{"compound": "clean Ru(0001)", "system": "reaction Ru(EtCp)2 → C14H17Ru* + H* (by C-H scission; Ru(EtCp)2 = bis(ethylcyclopentadienyl)ruthenium) at a full inhibitor layer of acetone (bound by acetone → C3H5O* + ½ H2; 4.4 per nm²), 1.57 nm² cell", "method": "r2SCAN+rVV10", "remark": "a spectator ligand has slipped on or left its metal; an unconfirmed saddle; the inhibitors move aside, over an unknown barrier", "Bader charge of the reacting Ru atom at the transition state [e]": 0.13, "Bader charge of the reacting C atom at the transition state [e]": -0.30, "Bader charge of the reacting H atom at the transition state [e]": -0.02}